Calculated properties

ωB97X-D3(BJ) gives gaseous CF2BrCF2Br⁻ (doublet, anion of: 1,2-dibromotetrafluoroethane) a least positive bromine partial atomic charge (Hirshfeld) of -0.57 e, a max. Hirshfeld charge on one Br atom of -0.20 e, a least positive carbon partial atomic charge (Hirshfeld) of 0.01 e, a max. Hirshfeld charge on one C atom of 0.09 e, a least positive fluorine partial atomic charge (Hirshfeld) of -0.09 e and a max. Hirshfeld charge on one F atom of -0.07 e.